ZrVGe2 in Immm / DFT-r2SCAN / D_calc: 7.15 g/cm³ / energy relative to competing phases: 35 meV/atom / cohesive energy per atom: 5.16 eV atom⁻¹ / density of states at the Fermi level: 0.38 per eV per atom
BaP3 in #12 / DFT-r2SCAN / D_calc: 3.58 g/cm³ / energy relative to competing phases: 65 meV/atom / cohesive energy per atom: 3.82 eV atom⁻¹
NiScSi in #189 / DFT-r2SCAN / D_calc: 4.99 g/cm³ / cohesive energy per atom: 5.29 eV atom⁻¹ / density of states at the Fermi level: 0.472 per eV per atom
BeZnCu3O5 in #8 / r2SCAN+U / D_calc: 5.74 g/cm³ / energy relative to competing phases: 89 meV/atom